Simulation summary

Ru_Ti in Ti₅Si₃(0001) (Si/Ti-terminated, site depth 5.1 Å) by rev-vdW-DF2 (remark: this method missed its lab check on pure metals) => Ru_Ti defect formation energy with chemical potentials from solid Ru and solid Ti 0.68 eV